First-principles data

free-standing brookite TiO2(001) slab with 3 cation layers, orientation given in the axes of a 9.2 × 5.4 × 5.1 Å cell, both faces clean; HSE06 on r²SCAN+rVV10 geometries (remark: not checked against measurements; these methods wrongly put other TiO2 phases below rutile); bulk transformation energy from rutile (P42/mnm) to the polymorph from which the slab was cut: -41.7 meV per cation